Simulation summary

Task: estimate the BEEF-vdW result for InSbTe3 (Pnma).
Answer: hole effective mass mh* harmonically averaged over directions 0.426 m_e

Q: What does DFT-PBEsol give for Zr3Hf2ScN6 (C2/m)?
A: The bulk modulus K is 265 GPa.

Task: estimate the mBEEF result for a neutral In vacancy (site 2 of 5) in In5AlN3As3 (Cm) (36-atom cell).
Answer: average DOS within approximately ±0.4 eV of the Fermi level 0.208 states/eV per atom

Q: What does PET-MAD-S 1.6 (machine-learned potential) give for a neutral Nb-on-Zr antisite (Nb_Zr) (site 1 of 2) in NbZr2HfN4 (I-4m2) (32-atom supercell, referenced to the pure elements)?
A: The E_form is 1.6 eV.

Q: What does DFT-r2SCAN give for a (100) film of Cu2YbSi2 (around 8 angstroms thick, outermost copper swapped out for gold) (remark: 4f levels left out)?
A: The calculated E_gap is 0.0 eV.

Task: estimate the DFT-HSE06 result for Ag5Sc4Mg (P4/mmm).
Answer: average DOS within approximately ±0.2 eV of the Fermi level 0.568 states/eV per atom

Q: What does DFT-HSE06 give for MgSc2GeO6 (R3)?
A: The unit-cell parameter a is 5.162 Å and the c-axis length is 13.75 Å.

Q: What does DFT-HSE06 give for the (110) surface of Zr5TaZn4 (P4/mmm) (4.7 Å film) (remark: doubtful: it includes the strain energy of another functional's geometry)?
A: The surface formation energy is 1.8 J/m2.

Task: estimate the r2SCAN-L result for a neutral vacant Ti site (Va_Ti) in Ir2TaTi (P4/mmm) (cell size N_atoms = 32).
Answer: average DOS within approximately ±0.4 eV of the Fermi level 0.574 states/eV per atom

Task: estimate the BEEF-vdW result for a (100) film of MoV6 (≈9-Å-thick layer, film plane {332} in the underlying cubic frame, outermost V exchanged for Nb).
Answer: average DOS within approximately ±0.2 eV of the Fermi level 1.333 states/eV per atom

Task: estimate the DFT-PBEsol result for a neutral Ta-on-Mo antisite (Ta_Mo) in MoTaZr2C4 (P1) (32-atom supercell, referenced to the pure elements).
Answer: E_form -1.6 eV

Task: estimate the DFT-PBEsol result for a neutral H interstitial in Nb2Mo3 (P4/mmm) (40-atom cell, Mo-rich).
Answer: E_form -0.1 eV

Task: estimate the vdW-DF2 result for a neutral P vacancy (site 2 of 5) in AlB5P5As (Pm) (24-atom cell, from the pure elements) (remark: doubtful: it includes the strain energy of another functional's geometry).
Answer: E_form 5.4 eV

Q: What does DFT-r2SCAN give for a neutral vacant Sb site (Va_Sb) (site 2 of 2) in In5AsSb4 (C2/m) (cell size N_atoms = 30)?
A: The average DOS within approximately ±0.4 eV of the Fermi level is 0.477 states/eV per atom.

Task: estimate the DFT-PBEsol result for ZnNi3CoTi3 (Cm).
Answer: average DOS within approximately ±0.4 eV of the Fermi level 0.938 states/eV per atom and mixing energy relative to Ti3Co4Zn and Ti3Ni4Zn in the R-3m structure -1.896 meV/atom

Task: estimate the DFT-r2SCAN result for a Ni-on-Pd substitution (Ni_Pd) (next to 6 Pd and 8 Sc) in Pd3RhSc4 (P4/mmm) (1 in every 12 substituted).
Answer: average DOS within approximately ±0.4 eV of the Fermi level 0.611 states/eV per atom